Simulation summary

## Y3SeBr4Cl3 (P3m1)
r2SCAN+rVV10 results
heat of formation: -2.31 eV atom⁻¹

## InNbO4 (P2/c), In on Nb's site
r2SCAN with HSE06 band edges results
ZPL position for electron capture by a center of charge -1: 3.17 eV
lattice relaxation energy for electron capture by the -1 charge state: 0.98 eV
mean phonon energy Eph for capture of an electron by the -1 charge state: 50 meV
lower-bound estimate of the Huang–Rhys parameter S for electron trapping in charge state -1: 19.6
classical activation energy for non-radiative electron capture by a centre of charge -1: 1.23 eV
PL band maximum ħω_max for radiative capture of a CBM electron in charge state -1: 2.19 eV

## Zn3SeS2 (Cc), Se antisite on the Zn site, site 4a at 0.02 0.41 0.01
r2SCAN with HSE06 band edges results
ZPL position for hole capture by a center of charge -1: 2.00 eV
relaxation energy for hole capture in charge state -1: 0.94 eV
average vibrational quantum for hole capture by a center of charge -1: 14 meV
lower limit of the Huang-Rhys parameter for hole capture at q = -1: 68.8
crossing-point barrier for nonradiative multiphonon hole capture by the center in charge state -1: 0.30 eV
free-to-bound emission peak (radiative hole capture, initial q = -1): 1.06 eV

## SeO2 (P2_12_12_1), (001) slab, outermost layer O, subsurface Se, from the bulk band edges
HSE results
ionisation energy: 9.28 eV

## MgZrN2 (R-3m), vacancy on the Mg sublattice
HSE results
remark: further charges may be stable
ε(-2/+4) − Ev: 0.56 eV
Ec − ε(-2/+4): 1.48 eV

## RuAs (Pnma), neutral Ru vacancy, Ru-rich
r²SCAN results
ΔEf: 0.26 eV

## Sr3P6O6N8 (P-3), vacancy on the O sublattice
r2SCAN with HSE06 band edges results
remark: further charges may be stable
unpaired-electron count n_unp at a net charge of +2: 0.00
unpaired-electron count n_unp at a net charge of +1: 1
unpaired-electron count n_unp at a net charge of 0: 0.00

## Ta2O5 (Cm), C-on-O substitution, site 4b at 0.43 0.27 0.38, in the growth that favours it most
r2SCAN with HSE06 band edges results
formation energy at the VBM for charge state +4: -7.07 eV
formation energy at the VBM for charge state +3: -3.93 eV
formation energy at the VBM for charge state +2: -1.02 eV
formation energy at the VBM for charge state +1: 2.62 eV
formation energy at the VBM for charge state -1: 7.94 eV
formation energy at the VBM for charge state -2: 10.96 eV

## m-ZrO2, Al interstitial defect, in the growth that favours it most
r2SCAN with HSE06 band edges results
remark: further charges may be stable
formation energy with the Fermi level at midgap: -1.06 eV

## BaMgAu2Zn2 (P-3m1), (10-10) slab, outermost layer AuZn, subsurface BaMg
r²SCAN results
isotropic part of the surface stress tensor (positive for tension): -0.2 N/m

## MnCu7 (Fm-3m), (100) slab, outermost layer 4 Cu, subsurface MnCu3 and, on the other side, outermost layer MnCu3, subsurface 4 Cu
r²SCAN results
mean surface energy γ: 1.66 J/m²
mean direction-averaged surface stress (tensile positive): 1.3 N/m

## CaCrO4 (I4_1/amd), H interstitial defect, in the growth that favours it most
r2SCAN with HSE06 band edges results
formation energy with the Fermi level at midgap: 0.11 eV

## Ba3SrO4 (Cmmm), La-on-Sr substitution, in the growth that favours it most
r2SCAN with HSE06 band edges results
remark: further charges may be stable
formation energy at the VBM for charge state +2: -3.15 eV
formation energy at the VBM for charge state +1: -3.37 eV
formation energy at the VBM for charge state 0: 0.03 eV

## α-Al2O3 (R-3c), C on Al's site next to Ti on Al's site
HSE results
remark: C_Al–Ti_Al(-4) has rearranged away from the named sites; the host may rearrange around C_Al–Ti_Al(-4); the host may rearrange around C_Al(-3)
pairing energy (C_Al (q = -3) + Ti_Al (q = -1) -> (C_Al-Ti_Al) (q = -4), energy released on pairing): 1.25 eV

## Y3Rh3Ga8 (Immm), Ga and Rh on each other's sites, charge: 0
r²SCAN results
close anti-site pair energy: 0.39 eV

## Cr8P5 (Amm2), (031) slab, outermost layer Cr, subsurface Cr and P
r²SCAN results
E_vac − EF: 4.24 eV